Computed values

Crystal  Symmetry  Theory  ΔH_mix relative to TiO₂ (P42/mnm) and SnO₂ (P42/mnm) [meV per atom]
orthorhombic TiSn₃O₈  Immm, no. 71  PET-MAD-S 1.6 (machine-learned potential)  22.17
TiSnO4  I41md  PET-MAD-S 1.6 (machine-learned potential)  37.22